Calculated properties

- Rh₆PbGe (P6̄m2): GGA-PBE density of states N(E) averaged over approximately EF ± 0.2 eV 0.848 states/eV per atom
- Y₂Sc₃GaN₆ (P3m1): SevenNet-l3i5 (machine-learned potential) polycrystalline shear modulus in the Voigt-Reuss-Hill approximation 99.07 GPa, modulus of elasticity (Hill average) 251.4 GPa, elastic stiffness coefficient c11 316.9 GPa, elastic stiffness coefficient c12 122.0 GPa, elastic stiffness coefficient c13 100.9 GPa, elastic stiffness coefficient c33 350.6 GPa
- ScInAlN₃ (P3̄m1), ordered, space group P3̄m1, 17% unlike pairs: GGA-PBEsol elastic stiffness coefficient c33 449.0 GPa, elastic stiffness coefficient c44 121.4 GPa, maximum phonon frequency at Γ (simulation cell) 691.8 1/cm, energy relative to the P3̄m1 ordering with 33% unlike pairs -8.396 meV per atom, Poisson's ratio νH in the Hill approximation 0.239, longitudinal sound velocity vl (polycrystalline) 8.130 km s⁻¹
- SnZn₆SeTe₆ (Cm): PET-OMAD-S (machine-learned potential) V/N 26.9 Å3/atom
- Al2InGaO6 (P-3m1): GGA-PBEsol hole eff. mass (directional harmonic avg.) 1.374 m_0
- Fe₄Co₃Ni (I4/mmm): rVV10 density of states N(E) averaged over approximately EF ± 0.2 eV 1.091 states/eV per atom, spin polarisation near the Fermi level -72.94 %, largest local spin magnetic moment μ_spin 2.708 Bohr magnetons
- ZrTiPd₂Sn₂ (P4̄m2), under 2 GPa pressure: GGA-PBE lowest ω_opt(Γ) (< 0 if imaginary) 95.16 1/cm
- In2GaAlO6 (R3): GGA-PBEsol effective mass of electrons 0.22 m_0